First-principles data

[r²SCAN ΔSCF] amorphous mixed oxide of indium, gallium and zinc in the atomic proportions 1:4:1, O atom (neighbours Ga at 1.81 Å (which has 4 O), Zn at 1.89 Å (4 O), Zn at 1.98 Å (5 O)), defect-free, melt-quenched sample 5 (remark: not checked against measurements; a learned potential made the glass): core-level O 1s binding-energy shift (relative to its element's mean in the defect-free film) = -0.36 eV
[HSE06 on r²SCAN geometries] amorphous mixed oxide of indium, gallium and zinc in the atomic proportions 2:3:1, In atom (bonded to 5 O at 2.05 to 2.52 Å), defect-free, melt-quenched sample 8 (remark: such values missed their lab check, which had only other elements; a learned potential made the glass): quadrupole coupling C_Q of ¹¹⁵In = 216 MHz
[DFT-HSE06] regular Ge-Ge bond plus H near the nitrided-GeO₂-on-Ge(001) interface, depth in Ge = 1.1 Å, relative to interface 2 (remark: one site in one model; the passivant doesn't stay bonded at the defect; not checked against measurements): binding energy (positive if bound) relative to interstitial H 7.2 Å into the Ge (Fermi level at the VBM of Ge) = 1.46 eV, binding energy (positive if bound) relative to interstitial H 7.2 Å into the Ge (Fermi level at mid-gap of Ge) = 1.46 eV
[DD-r²SCAN] 3C-SiC (#216), Mg at the Si position (MgSi), N↑ − N↓ equivalent to 2 μB at q = 0 and 1 μB at q = -1 (remark: such values missed their lab check): relaxation energy (charge 0, from the geometry of charge -1) = 0.34 eV, Huang Rhys factor (charge 0, from the geometry of charge -1) = 4.9, effective phonon energy (charge 0, along the 0/-1 configuration coordinate) = 61 meV, relaxation energy (charge -1, from the geometry of charge 0) = 0.36 eV, Huang Rhys factor (charge -1, from the geometry of charge 0) = 4.8, effective phonon energy (charge -1, along the 0/-1 configuration coordinate) = 67 meV